Within HISS, an oxygen–indium divacancy ($\mathrm{V_{O}}$–$\mathrm{V_{In}}$) in indium gallium zinc oxide (P2/m) (cation-ordered, In site with 6 O neighbours (mean 2.19 Å) and O site with 3 In + 1 Zn neighbours (mean 2.12 Å), moment 2 μB in charge state +1 and 1 μB in charge state 0) (remark: one charge is never the lowest (negative U); such barriers missed their lab check, and real ones can be far lower) is found to have a Marcus capture barrier (electron capture at charge +1) of 0.41 eV, a classical capture barrier from the configuration-coordinate curves (hole capture at charge 0) of 0.04 eV and a Marcus capture barrier (hole capture at charge 0) of 0.04 eV.
Within PBEsol, polar Pca2₁ HfO$_2$ containing Mg on 3.12% of cation sites together with compensating O-site vacancies on 1.56% of O sites (biaxially strained (+1%) (111) film, single Hf$_{31}$MgO$_{63}$ SQS, coherent polarization reversal, O-crossing path through Pbcm (cation planes traversed)) (remark: not checked against measurements) is found to have a switching barrier of 164.6 meV per formula unit, an energy of the reversed state relative to the start, with the dopants left in place of -0.7 meV per formula unit and a spontaneous polarization (half the charge switched along c) of 67.8 μC/cm².